DFT results

r2SCAN meta-GGA gives tetragonal VHf2NbO8 [I-4] a max. atomic spin moment ms of 1.496 Bohr magnetons.

HSE06 hybrid DFT predicts that monoclinic Na3MnCAsO7 [P21/m] has a max. atomic spin moment ms of 4.587 Bohr magnetons.

DFT (PBEsol) predicts that trigonal Rb2ZnNiCl6 [P-3] has a max. atomic spin moment ms of 1.417 Bohr magnetons.

DFT (PBE) predicts that rhombohedral Sr2LaRuO6 [R-3] (remark: not the ground state) has a max. atomic spin moment ms of 2.001 Bohr magnetons.

r2SCAN+rVV10 predicts that Li2VAlO4 [Pmmn] has a max. atomic spin moment ms of 1.443 Bohr magnetons.

DFT (PBEsol) predicts that a sheet of VCrBr3Cl3 has a max. atomic spin moment ms of 2.893 Bohr magnetons.

r2SCAN meta-GGA gives a neutral V_P center (next to 3 B and 1 Ga) in rhombohedral GaBP2 [R3m] (28-atom cell) a max. atomic spin moment ms of 0.054 Bohr magnetons.

r2SCAN+rVV10 predicts that a neutral V_C center in orthorhombic carbon [Fmmm] (24-atom cell) has a max. atomic spin moment ms of 0.535 Bohr magnetons.

PW91 predicts that ramsdellite manganese dioxide(001) [Pnma] (7.0 Å film) (remark: not the ground state) has a max. atomic spin moment ms of 2.808 Bohr magnetons.

PBEsol+U gives ZnCr2O2Se2 [Cm] a max. atomic spin moment ms of 3.265 Bohr magnetons.

HSE06 hybrid DFT gives a neutral V_Sb center (next to 1 Al and 3 Ga) in trigonal GaAlSb2 [P3m1] (36-atom cell) a max. atomic spin moment ms of 0.104 Bohr magnetons.

DFT (PBE) predicts that a neutral V_Ga center in rhombohedral lithium gallium selenide [R3m] (28-atom cell) (remark: doubtful) has a max. atomic spin moment ms of 0.644 Bohr magnetons.

MS2 gives Hf2TiVO8 [Cm] a max. atomic spin moment ms of 0.951 Bohr magnetons.

r2SCAN meta-GGA gives Li3FeF6 [P-31m] a max. atomic spin moment ms of 4.234 Bohr magnetons.

r2SCAN meta-GGA predicts that trigonal Sr6Mg11AlSb12 [P31m] (remark: doubtful) has a max. atomic spin moment ms of 0.004 Bohr magnetons.

DFT (PBE) gives monoclinic Na2CoRuO4(010) [C2/m] (6.1 Å film) a max. atomic spin moment ms of 2.414 Bohr magnetons and a spin polarization around the Fermi energy of -22.91 %.